First-principles data

When tetragonal Rb2CuAl4Si2 in I4/mmm, #139 is calculated with r²SCAN+rVV10, the shear modulus is 22 GPa and the modulus of elasticity is 54 GPa.
When tetragonal HfAsSe in P4/nmm, #129 is calculated with r²SCAN+rVV10, the density is 9.54 g/cc, the energy relative to competing phases is 147 meV per atom, the cohesive energy E_c is 5.22 eV per atom and the electronic density of states at the Fermi level N(E_F) is 0.29 per eV per atom.